## free-standing HfO2 slab (parent phase: monoclinic P21/c, orientation: (010), cation layers: 6), bare slab subjected to a biaxial strain of +1.5%
r2SCAN+rVV10 results
remark: not checked against measurements
average bond length in cation layer 1 from the surface (averaged over both surfaces): 2.092 angstrom
average bond length in cation layer 2 from the surface (averaged over both surfaces): 2.139 angstrom
average bond length in cation layer 3 from the surface (averaged over both surfaces): 2.128 angstrom

## antipolar o-Hf0.5Zr0.5O2 (211) film (Pbca, freestanding, 5 cation layers thick), bare slab with cations ordered in alternating Hf and Zr planes, Miller indices for a 10.0 × 5.2 × 5.1 Å cell
r2SCAN+rVV10 results
remark: not checked against measurements
mean bond length in cation plane 1 from the higher-E_vac surface: 2.118 angstrom
mean bond length in cation plane 2 from the higher-E_vac surface: 2.140 angstrom
mean bond length in cation plane 3 from the higher-E_vac surface: 2.141 angstrom
mean bond length in cation plane 4 from the higher-E_vac surface: 2.140 angstrom
mean bond length in cation plane 5 from the higher-E_vac surface: 2.118 angstrom

## free-standing ZrO2 slab (parent phase: monoclinic P21/c, orientation: (010), cation layers: 6), bare slab subjected to a biaxial strain of -3%
r2SCAN+rVV10 results
remark: not checked against measurements
average bond length in cation layer 1 from the surface (averaged over both surfaces): 2.064 angstrom
average bond length in cation layer 2 from the surface (averaged over both surfaces): 2.121 angstrom
average bond length in cation layer 3 from the surface (averaged over both surfaces): 2.122 angstrom